Calculated properties

[r²SCAN] monoclinic IrLi₅O₄ (#12): electronic DOS in a window of about ±0.4 eV centered on the Fermi energy = 0.166 states/eV per atom, spin polarization near EF = -94.90 %, maximum spin magnetic moment on a single atom = 1.379 μ_B
[GGA-PBEsol] rhombohedral sodium azide (101̄0) surface, film thickness 5.3 Å: VBM depth below vacuum = 4.13 eV
[r²SCAN] triclinic Ag₂NiCo₂Rh (#1): atomic volume = 13.6 Å³ per atom
[GGA-PBEsol] tetragonal Ni₃RuY₄ (110) surface (#123), film thickness 9.5 Å: workfunction = 3.34 eV
[r²SCAN] monoclinic ZnCd₄SeTe₄ (#8), neutral missing Cd atom (site 2 of 4), 30-site supercell: mean outward displacement of first-shell atoms from the defect site = -0.176 Å, maximum host-atom displacement Δr_max = 0.322 Å
[HSE] tetragonal Hf₂ScSi₂ (100) surface (#127), film thickness 7.0 Å: calculated band gap = 0.00 eV
[HISS] rhombohedral Pb₂STe (112̄0) surface (#160), film thickness 12.8 Å: calculated lowest direct bandgap = 1.874 eV
[EV93] PtPd14Cu (Amm2), neutral O interstitial, 48-atom cell: electronic DOS in a window of about ±0.4 eV centered on the Fermi energy = 1.603 states/eV per atom
[MACE-MPA-0 (machine-learned potential)] monoclinic PdSc₃Ge₃ (#12): polycrystalline shear modulus in the Voigt-Reuss-Hill approximation = 51.88 GPa, Hill-averaged Young's modulus = 131.4 GPa, ν_VRH = 0.267, speed of sound (longitudinal, polycrystalline) = 5.300 km s⁻¹, polycrystalline shear wave velocity = 2.990 km s⁻¹, Debye temperature (elastic) = 372.6 K
[MACE-MPA-0 (machine-learned potential)] Ca4RhAu3 (R-3m), (10-10) surface, 7.2 Å film: surface energy per unit area = 0.66 J m-2
[HSE] beta-MgMoO4 (C2/m), Ni substituting for Mo (site 2 of 2), 1 in 4: unit cell dimension a = 9.929 Å, cell length b = 9.589 Å, c-axis lattice parameter = 7.035 Å, average bond length at the dopant site (4 nearest neighbors) = 1.744 Å, ΔV_atom/V_atom = -0.818 %
[HISS+SOC] monoclinic SnSr₂I₆ (#12), nanosheet, layer count 2: effective mass of electrons = 0.49 m₀
[r²SCAN] orthorhombic Cu₂Fe₃Ni₃ (#65): atomic volume = 11.3 Å³ per atom
[r²SCAN] rhombohedral PtFe₅ (112̄0) surface (#166), film thickness 7.7 Å (remark: not the ground state): surface energy per unit area = 0.51 J m-2
[r2SCAN+rVV10] δ-chromium, substitutional Mg impurity (12-fold site), 6.25% Mg substitution: electronic DOS in a window of about ±0.4 eV centered on the Fermi energy = 0.852 states/eV per atom
[r²SCAN] Rh2ZnIn5 (P42/m), neutral Rh vacancy, 32-atom cell, from the pure elements: energy of formation = 1.82 eV